Computed values

r2SCAN predicts that Re diffusion along the (11-22)[1-100] symmetric tilt grain boundary in hcp Ru (remark: this method missed its lab check) has an activation energy Q for diffusion parallel to [1-100], incl. any defect formation of 4.48 eV, an activation energy Q for diffusion parallel to [11-2-3], incl. any defect formation of 3.56 eV, an activation energy in the easiest direction minus the bulk value of -1.74 eV and an activation enthalpy of s·δ·Dgb relative to volume diffusion, lowest-energy direction of -1.78 eV.